First-principles data

* orthorhombic Co2Pd6Cu in Fmmm, orthorhombic: r2SCAN meta-GGA C44 89.9 GPa, C55 94.9 GPa, C66 86.7 GPa